{"compound": "orthorhombic Mg2SiO4", "space_group": "Cmc2_1, no. 36", "system": "at a pressure of 15 GPa", "method": "HSE", "calculated electronic band gap [eV]": 7.58, "expt.": "Mg2SiO4 (forsterite, Pnma) at ambient pressure: band gap = 7.8 eV"}
{"compound": "monoclinic SnH4", "space_group": "C2/c, no. 15", "system": "at a pressure of 2 GPa", "method": "HSE06+D3", "calculated electronic band gap [eV]": 5.20}
{"compound": "trigonal W2V2SSe7", "space_group": "P3m1, no. 156", "system": "at the lattice parameters of W2Mo2SSe7", "method": "HSE", "calculated electronic band gap [eV]": 0.00}
{"compound": "monoclinic CsRbGe2F6", "space_group": "Pm, no. 6", "method": "DD-r²SCANH", "calculated electronic band gap [eV]": 6.86}
{"compound": "monoclinic LaY3Pd4O10", "space_group": "Pm, no. 6", "system": "ε_biax = +2.4% in the (001) plane, all other strains zero", "method": "DFT-LDA", "calculated electronic band gap [eV]": 0.97}
{"compound": "tetragonal Y2CoPtC", "space_group": "P4/mmm, no. 123", "method": "PBEsol+DMFT", "calculated electronic band gap [eV]": 0.00}
{"compound": "Sb2Te2SeS", "space_group": "P-1", "method": "optB86b-vdW", "calculated electronic band gap [eV]": 0.00}
{"compound": "tetragonal Al4PAs2Sb", "space_group": "P-42m, no. 111", "method": "PBEsol+D3(BJ)", "calculated electronic band gap [eV]": 0.53}
{"compound": "BAl6Sb6As", "space_group": "R3m", "method": "HSE", "calculated electronic band gap [eV]": 0.27}
{"compound": "TiRhZn", "space_group": "P4mm", "method": "DFT-LDA", "calculated electronic band gap [eV]": 0.00}
{"compound": "rhombohedral Ga4AlN2As3", "space_group": "R3m, no. 160", "system": "(0001)-plane biaxial strain: +1%", "method": "r²SCAN", "calculated electronic band gap [eV]": 0.00}
{"compound": "hexagonal Li2Ba2SbAs", "space_group": "P-6m2, no. 187", "method": "HSE", "calculated electronic band gap [eV]": 1.36}